TlNiGaF₆ (P312), (11-20)-oriented surface, slab thickness = 5.2 Å
functional: HISS
theoretical band gap: 6.35 eV

Rh6NiAl5 (Cmmm), (010) surface, 18.8 Å film
functional: r2SCAN
net moment: 0.15 μB per atom

η-Mn₃N₂, (110)-oriented surface, slab thickness = 5.9 Å
functional: PBEsol+DMFT
remark: not the ground state
largest lasting moment of a d shell in the paramagnet: 4.463 μB
largest instantaneous moment of a d shell: 4.526 μB

ZnWO4 (P21/c), (001) surface, 7.7 Å film
functional: HISS
electron affinity: 4.63 eV

LiScNiSi (F-43m), P substituting for Si, 1 out of 8
functional: r2SCAN
lattice constant a: 5.933 Å
mean distance from the doped site to its 8 nearest neighbours: 2.569 Å
change in volume per atom: -0.258 %

Sc₃Rh₂In₃ (P-62m), Ag substituting for Rh, 1 out of 6
functional: HSE06
density of states within about 0.4 eV of the Fermi level: 0.457 states/eV per atom

V₅Cr₄ (I4/mmm), (110)-oriented surface, slab thickness = 6.1 Å
functional: HSE06
theoretical band gap: 0.00 eV

Ba₄Sn₃O₁₀ (I4/mmm), Ga substituting for Sn (site 1 of 2), 1 out of 6
functional: r2SCAN
lattice constant a: 4.128 Å
lattice constant c: 29.73 Å
mean distance from the doped site to its 6 nearest neighbours: 2.029 Å
change in volume per atom: -1.066 %

La8Ge3Se5 (R-3m)
functional: PET-OMat-S (machine-learned potential)
bulk modulus: 60 GPa

ScSCl (Pmmn), free-standing 2D crystal, layer number N = 1
functional: GW (G₀W₀@r2SCAN)
theoretical band gap: 4.43 eV

Mg₂La₃Ga₉ (C2/m), neutral Mg self-interstitial, 28-atom supercell, referenced to the pure elements
functional: r2SCAN+SOC
remark: doubtful: it includes the strain energy of another functional's geometry
defect formation energy: 0.28 eV

Ru₂Ir₉Co (P4/mmm), Rh substituting for Co, 1 out of 4
functional: r2SCAN
density of states within about 0.4 eV of the Fermi level: 0.856 states/eV per atom
spin polarisation near the Fermi level: -3.21 %